Simulation summary

## β-Si3N4(0001) with 6.0 NH2 and 6.0 NH per nm², band of the Si-N stretch of NH2 bonded to Si (mixed with the motion of the slab's own bonds; 2 modes per cell) at the reacting site after the step N-H* + Ru(EtCp)(dmpd) → N-Ru(EtCp)* + Hdmpd (dmpd = 2,4-dimethylpentadienyl), 1.5 nm² cell
GGA-PBEsol results
remark: such values missed their lab check in r2SCAN+rVV10; the product may have lower forms
mean harmonic wavenumber weighted by IR intensity: 851 cm⁻¹